Computed values

formula, symmetry, theory, result
Mg2ZrZn3, P4/mmm, r²SCAN, ρλ product along the least favorable axis 24.8 ×10⁻¹⁶ Ω m²
Au3Sn2Bi3, Cmcm, r²SCAN+rVV10, minimum gold–tin bond distance d_min 2.74 Å; minimum gold–bismuth bond distance d_min 3.07 Å
LaTeCl, Pnma, r²SCAN+rVV10, ratio of bulk modulus to shear modulus 1.99; longitudinal sound velocity 4.18 km/s; shear-wave speed cs 2.29 km/s; average elastic wave velocity vm 2.56 km/s; θD 250 K; minimum lattice contribution to the thermal conductivity 0.53 W/m·K
RhPdP, Pnma, r²SCAN, wavelength of the dip in reflectivity 520 nm; reflectivity at the bottom of the spectral dip 45 %
Y3MgAgAu2Cd2, Amm2, r²SCAN, reflectance at 450 nm 55 %; reflectance at 550 nm 60 %; reflectance at 633 nm 60 %; reflectance at 650 nm 59 %
Y4AgGa3, P4/mmm, r²SCAN, free-carrier plasma energy without interband screening 3.15 eV; minimum unscreened plasma energy over polarizations 3.01 eV; lowest volume plasmon energy Ep 13.05 eV; Q_LSP (−ε′/ε″) at 633 nm 0.17; solar absorptance αs (opaque) 43 %; visible light transmittance of a 10 nm film 23 %
Na4Tb3ScS8, R-3m, r²SCAN shifted to the HSE06 gap, refractive index extrapolated to infinite wavelength 2.25; ε_inf 5.07; index of refraction at 589 nm 2.37; static electronic birefringence 0.130; Δn(589 nm) 0.166; νd 14
La4GeBi2, I-42d, r²SCAN+rVV10, Vzz(La) 6.22 ×10²¹ V/m²; La quadrupolar asymmetry parameter ηQ 1; La quadrupolar coupling magnitude 31.0 MHz; max. NQR freq. (La) 5.92 MHz; Vzz(Ge) 6.39 ×10²¹ V/m²; Ge quadrupolar asymmetry parameter ηQ 0.00
Ba5AuP, P2_1/m, r²SCAN+rVV10, plasma energy ħω_p 0.80 eV; root-mean-square Fermi velocity 1.84 ×10⁵ m/s; ρ·λ 159 ×10⁻¹⁶ Ω m²; min. plasma freq. 0.65 eV; plasma frequency along the direction where it is highest 0.93 eV; resistivity–mean free path product along the best axis 115 ×10⁻¹⁶ Ω m²
Mn2PtSb6, P-31m, r²SCAN, Mn 3d partial density of states at the Fermi level per eV per Mn atom 0.37; Pt 5d partial density of states at the Fermi level per eV per Pt atom 0.22; Sb 5s partial density of states at the Fermi level per eV per Sb atom 0.033; Sb 5p partial density of states at the Fermi level per eV per Sb atom 0.27
NiPd3Pt12, P4/mmm, r²SCAN, average Bader charge of Ni 0.58 e; average Bader charge of Pd 0.19 e; average Bader charge of Pt -0.10 e
Gd2B5, P2_1/c, r²SCAN, logarithmic volume derivative of the magnetic moment 0.02; K 126 GPa
Mg5AgAu2In2, P4/mbm, r²SCAN, Fermi-level density of states 0.32 per eV per atom
TmCuIn, P-62m, r²SCAN, ΔEf -0.50 eV/atom
LaRhPdSb2, P4/nmm, r²SCAN, Vzz(La) 1.56 ×10²¹ V/m²; La quadrupolar asymmetry parameter ηQ 0.00; La quadrupolar coupling magnitude 7.78 MHz; max. NQR freq. (La) 1.67 MHz; Vzz(Rh) -4.04 ×10²¹ V/m²; Rh quadrupolar asymmetry parameter ηQ 0.00
Nd3Os4Ge13, Pm-3n, r²SCAN, bulk elastic modulus 124 GPa